Computed values

* β-Ga2O3 [C2/m], Si on O's site, threefold (two tetrahedral Ga neighbors) O site, neutral, Si relaxed off the site, 1e20 defects/cm³, averaged over directions: PBEsol (partly with r²SCAN force constants) + T-matrix and Boltzmann transport (remark: the same calculation in r2SCAN missed its lab check) lattice thermal conductivity κL at 300 K in the mass-only approximation for defect scattering 16.8 W/mK, κL (300 K, defect IFC perturbation only) 13.2 W/mK
* m-zirconium dioxide, oxygen vacancies, fourfold-coordinated O site, neutral, 1×10²⁰ defects cm⁻³, axes a < b < c: r²SCAN + T-matrix and Boltzmann transport (remark: this method missed its lab check; the host's anharmonic force constants fit less well than usual; a lower structure may have been missed; this charge state may not be the stable one) a-axis phonon thermal conductivity at 300 K 10.1 W/mK, lattice contribution to the thermal conductivity along [010] at 300 K 11.8 W/mK, phonon thermal conductivity normal to the (001) plane at 300 K 8.98 W/mK
* indium gallium zinc oxide (ZnInGaO4) [R3m], sodium substituting for indium (Na_{In}), ordered model, q = 0, orientational average: HSE06 (partly with r²SCAN force constants) + T-matrix and Boltzmann transport (remark: the same calculation in r2SCAN missed its lab check; the real, disordered material conducts heat much less well) lattice thermal conductivity at 300 K for a defect concentration of 1 × 10¹⁷ cm⁻³ 24.6 W/mK, lattice component of the thermal conductivity at 300 K with 1 × 10¹⁸ defects per cm³ 24.5 W/mK, phonon thermal conductivity at 300 K and a defect density of 1 × 10¹⁹ cm⁻³ 23.1 W/mK, lattice heat conductivity for 1 × 10²⁰ defects per cubic centimetre at 300 K 16.8 W/mK, lattice thermal conductivity at 300 K for a defect concentration of 1 × 10²¹ cm⁻³ 7.85 W/mK
* 4H-SiC [P63mc], Fe on Si's site, 4H polytype, hexagonal (h) Si site, charge +2, 2 unpaired electrons, no free-carrier scattering, averaged over directions: r²SCAN + T-matrix and Boltzmann transport (remark: this method missed its lab check on dopants that give free carriers; the defect's scattering is probably a little low; leaves out scattering by the defect's spin or reorientation) lattice thermal conductivity at 300 K for a defect concentration of 1 × 10¹⁷ cm⁻³ 428 W/mK, lattice component of the thermal conductivity at 300 K with 1 × 10¹⁸ defects per cm³ 421 W/mK, phonon thermal conductivity at 300 K and a defect density of 1 × 10¹⁹ cm⁻³ 371 W/mK, lattice heat conductivity for 1 × 10²⁰ defects per cubic centimetre at 300 K 230 W/mK, lattice thermal conductivity at 300 K for a defect concentration of 1 × 10²¹ cm⁻³ 103 W/mK
* baddeleyite-type hafnia, manganese substituting for hafnium (Mn_{Hf}), orientation-averaged, defect charge -2, spin moment 5 μB, concentration 1·10²⁰ cm⁻³, neglecting scattering by free electrons and holes: HSE06 (partly with r²SCAN force constants) + T-matrix and Boltzmann transport (remark: the same calculation in r2SCAN missed its lab check on dopants that give free carriers; the defect's scattering is probably a little low; leaves out scattering by the defect's spin or reorientation; the host's anharmonic force constants fit less well than usual) lattice thermal conductivity (T = 300 K, boundary mean free path Λb = 20 nm) 4.90 W/mK, lattice thermal conductivity (T = 300 K, boundary mean free path Λb = 100 nm) 7.43 W/mK, lattice thermal conductivity (T = 300 K, boundary mean free path Λb = 1000 nm) 10.2 W/mK
* sapphire (aluminum oxide), tantalum substituting for aluminum (Ta_{Al}), 1×10^20 uncharged defects per cm³, each with 2 unpaired electrons, mean over directions: HSE06 (partly with r²SCAN force constants) + T-matrix and Boltzmann transport (remark: the same calculation in r2SCAN missed its lab check; leaves out scattering by the defect's spin or reorientation; may not be converged in the phonon mesh; the force constants are rough) lattice thermal conductivity (T = 300 K, boundary mean free path Λb = 20 nm) 10.2 W/mK, lattice thermal conductivity (T = 300 K, boundary mean free path Λb = 100 nm) 14.7 W/mK, lattice thermal conductivity (T = 300 K, boundary mean free path Λb = 1000 nm) 19.8 W/mK
* zinc telluride (ZnTe) [F-43m], tin substituting for zinc (Sn_{Zn}), neutral charge state, relaxed off-site Sn, interstitial-vacancy-like configuration: PBEsol (partly with r²SCAN force constants) + T-matrix and Boltzmann transport (remark: the same calculation in r2SCAN missed its lab check) lattice thermal conductivity at 300 K for a defect concentration of 1 × 10¹⁷ cm⁻³ 21.5 W/mK, lattice component of the thermal conductivity at 300 K with 1 × 10¹⁸ defects per cm³ 20.8 W/mK, phonon thermal conductivity at 300 K and a defect density of 1 × 10¹⁹ cm⁻³ 16.5 W/mK, lattice heat conductivity for 1 × 10²⁰ defects per cubic centimetre at 300 K 8.11 W/mK, lattice thermal conductivity at 300 K for a defect concentration of 1 × 10²¹ cm⁻³ 2.97 W/mK
* rutile stannic oxide [P4_2/mnm], arsenic substituting for oxygen (As_{O}), charge state +3, off-site As (interstitial–vacancy-like), free-carrier scattering neglected, defect concentration 1×10²⁰ cm⁻³, directionally averaged: r²SCAN + T-matrix and Boltzmann transport (remark: this method missed its lab check on dopants that give free carriers) lattice thermal conductivity κL at 300 K in the mass-only approximation for defect scattering 42.4 W/mK
* cubic boron arsenide, interstitial tungsten atom (W_{i}), zero net charge: r²SCAN + T-matrix and Boltzmann transport (remark: this method missed its lab check; rough, as it's largely extrapolated to long waves; rough, as a distortion around the defect is nearly unstable) lattice thermal conductivity at 300 K for a defect concentration of 1 × 10²¹ cm⁻³ 22.1 W/mK
* rock-salt magnesia, chromium substituting for magnesium (Cr_{Mg}), neutral charge state, spin moment 4 μB, defect density 1×10²⁰ cm⁻³: PBEsol (partly with r²SCAN force constants) + T-matrix and Boltzmann transport (remark: the same calculation in r2SCAN missed its lab check; leaves out scattering by the defect's spin or reorientation; may not be converged in the phonon mesh; sensitive to a small gap between the defect's levels) lattice thermal conductivity κL at 300 K in the mass-only approximation for defect scattering 47.8 W/mK, κL (300 K, defect IFC perturbation only) 48.3 W/mK
* diamond (carbon), interstitial iron atom (Fe_{i}), charge state +2, free-carrier scattering neglected, defect concentration 1 × 10²⁰ cm⁻³: PBEsol (partly with r²SCAN force constants) + T-matrix and Boltzmann transport (remark: the same calculation in r2SCAN missed its lab check on dopants that give free carriers; from a small supercell, whose images affect the defect strongly) lattice thermal conductivity (T = 300 K, boundary mean free path Λb = 20 nm) 54.5 W/mK, lattice thermal conductivity (T = 300 K, boundary mean free path Λb = 100 nm) 115 W/mK, lattice thermal conductivity (T = 300 K, boundary mean free path Λb = 1000 nm) 172 W/mK
* zinc-blende boron phosphide, molybdenum substituting for boron (Mo_{B}), uncharged, spin magnetic moment 1 μB: r²SCAN + T-matrix and Boltzmann transport (remark: this method missed its lab check; leaves out scattering by the defect's spin or reorientation; rough, as its electronic state depends on the k-points) lattice thermal conductivity at 300 K for a defect concentration of 1 × 10¹⁷ cm⁻³ 465 W/mK, lattice component of the thermal conductivity at 300 K with 1 × 10¹⁸ defects per cm³ 425 W/mK, phonon thermal conductivity at 300 K and a defect density of 1 × 10¹⁹ cm⁻³ 304 W/mK, lattice heat conductivity for 1 × 10²⁰ defects per cubic centimetre at 300 K 129 W/mK